Crystal, Space group, Case, Theory, Remark, Magnetic moment [μB/atom]
VCo₂, No. 12, -, DFT (r2SCAN), doubtful, 0.8
UAl3, Pm-3m, "(111) surface, 4.9 Å film", DFT (PBEsol), not the ground state, 0.7
Ca₄MnCoTa₂O₁₂, No. 2, -, EV93, -, 0.3
CuMnBiSe₃, No. 11, "(010)-oriented surface, d_slab = 3.9 Å", HISS, not the ground state, 0.8